r²SCAN gives RbBa3CrTiRu2O12 (Cmme, no. 67) (remark: the magnetic order is undecided) a highest magnetic moment on any atom of 2.17 Bohr magnetons, a μ_0M_s of 0.14 T and an energy advantage of parallel spin alignment over the best alternative arrangement of -233 meV per magnetic atom.